1. (210)-oriented Nb4PTe4 surface in #55, slab: large: RPBE adsorption energy of H by RPBE 0.71 eV, adsorption energy of N by RPBE 1.33 eV, adsorption energy of H less that of N by RPBE -0.62 eV
2. (110)-oriented RuB2 surface in #59: RPBE adsorption energy of H by RPBE -0.49 eV, adsorption energy of N by RPBE -0.02 eV, adsorption energy of H less that of N by RPBE -0.465 eV
3. (0001)-oriented Pt3In2 surface in #194: RPBE adsorption energy of H by RPBE -0.40 eV, adsorption energy of CH3 by RPBE 1.29 eV, adsorption energy of H less that of CH3 by RPBE -1.68 eV
4. Sc3NiGe2 in Pnma, (101) surface: RPBE adsorption energy of H by RPBE -0.86 eV, adsorption energy of OH by RPBE -2.37 eV, adsorption energy of H less that of OH by RPBE 1.51 eV